DFT results

r²SCAN gives La2CuAu (Amm2, no. 38) a mean Bader effective charge QB of La of 1.34 e, a mean Bader effective charge QB of Cu of -1.07 e and a mean Bader effective charge QB of Au of -1.62 e. r²SCAN predicts that Ag5(PO4)Te (P4/nmm, no. 129) has a mean Bader effective charge QB of Ag of 0.44 e, a mean Bader effective charge QB of P of 3.84 e, a mean Bader effective charge QB of O of -1.48 e and a mean Bader effective charge QB of Te of -0.12 e. r²SCAN predicts that Na6InSn2 (R-3m, no. 166) has a mean Bader effective charge QB of Na of 0.76 e, a mean Bader effective charge QB of In of -0.96 e and a mean Bader effective charge QB of Sn of -1.81 e. r²SCAN+rVV10 predicts that InSn3I8 (R-3m, no. 166) has a mean Bader effective charge QB of In of 0.89 e, a mean Bader effective charge QB of Sn of 0.96 e and a mean Bader effective charge QB of I of -0.47 e.